Simulation summary

[r²SCAN with a full core hole] glassy InGaZnO4, O atom (neighbours Zn at 1.99 Å (which has 4 O), In at 2.01 Å (5 O), In at 2.18 Å (6 O); 3.32 Å from the defect) at an O vacancy (charge 0; the missing O was bonded to 1 In and 3 Zn; nearest metals Zn at 1.6 Å, In at 1.7 Å, Zn at 1.8 Å, Zn at 2.8 Å and Zn at 3.3 Å), spectral broadening 1 eV, measured ZnO peak used as the energy calibration standard (remark: not checked against measurements; a learned potential made the glass; includes a lasting rearrangement of the glass): oxygen K-edge photoabsorption cross section at peak 1 of 4 = 1.09 Mb, O K-edge XAS peak cross-section (peak 2 of 4) = 0.64 Mb, O K-edge XAS peak height (absolute cross section, 3rd of 4 peaks) = 0.65 Mb, O K-edge XAS peak cross-section (peak 4 of 4) = 0.55 Mb